Computed values

1. trinickel aluminide in Fm-3m, No. 225: DFT (r2SCAN) mass density 7.66 g cm⁻³, decomposition energy ΔE_d (compound minus competing phases) 73 meV atom⁻¹, cohesive energy 4.74 eV/atom, density of states at the Fermi level 0.62 per eV per atom [measured: Ni3Al (L1_2, Pm-3m): cohesive energy 4.62 eV per atom; Ni3Al (Pm-3m): density 7.5 g/cm³]
2. LiZn2InO4 in R-3m, No. 166: DFT (r2SCAN) mass density 5.77 g cm⁻³, decomposition energy ΔE_d (compound minus competing phases) 30 meV atom⁻¹, cohesive energy 4.05 eV/atom
3. thallium monosulfide in Fm-3m, No. 225: DFT (r2SCAN) mass density 8.07 g cm⁻³, decomposition energy ΔE_d (compound minus competing phases) 59 meV atom⁻¹, cohesive energy 2.80 eV/atom, density of states at the Fermi level 0.58 per eV per atom [measured: TlS (tetragonal, I4/mcm): density 7.62 g/cm³]
4. Ca2IrTaO6 in P21/c, No. 14: DFT (PBEsol) mass density 7.83 g cm⁻³, decomposition energy ΔE_d (compound minus competing phases) 60 meV atom⁻¹
5. Ba2CdSiF2 in P63/mmc, No. 194: r2SCAN+rVV10 mass density 5.11 g cm⁻³, decomposition energy ΔE_d (compound minus competing phases) 51 meV atom⁻¹, cohesive energy 4.35 eV/atom
6. Ti3GaC in Cmcm, No. 63: DFT (r2SCAN) mass density 5.33 g cm⁻³, decomposition energy ΔE_d (compound minus competing phases) -41 meV atom⁻¹, cohesive energy 5.66 eV/atom, density of states at the Fermi level 0.63 per eV per atom
7. Ni4Be2Zn in I4mm, No. 107: DFT (PBEsol) mass density 7.81 g cm⁻³, decomposition energy ΔE_d (compound minus competing phases) 5 meV atom⁻¹, density of states at the Fermi level 0.40 per eV per atom
8. K2BaCaNb2O8 in P-3m1, No. 164: DFT (r2SCAN) mass density 3.93 g cm⁻³, decomposition energy ΔE_d (compound minus competing phases) 27 meV atom⁻¹, cohesive energy 5.85 eV/atom
9. Sc2Hf4Ta3 in P63/mcm, No. 193: DFT (PBEsol) mass density 12.26 g cm⁻³, decomposition energy ΔE_d (compound minus competing phases) 121 meV atom⁻¹, density of states at the Fermi level 0.58 per eV per atom
10. Mg4As2O9 in P-3c1, No. 165: DFT (r2SCAN) mass density 4.43 g cm⁻³, decomposition energy ΔE_d (compound minus competing phases) 70 meV atom⁻¹, cohesive energy 4.81 eV/atom
11. Al2Si8C9O in P3m1, No. 156: r2SCAN+rVV10 mass density 3.23 g cm⁻³, decomposition energy ΔE_d (compound minus competing phases) 60 meV atom⁻¹, cohesive energy 6.42 eV/atom, density of states at the Fermi level 0.04 per eV per atom
12. NaCa2IO6 in P21/c, No. 14: DFT (r2SCAN) mass density 4.27 g cm⁻³, decomposition energy ΔE_d (compound minus competing phases) -36 meV atom⁻¹, cohesive energy 4.34 eV/atom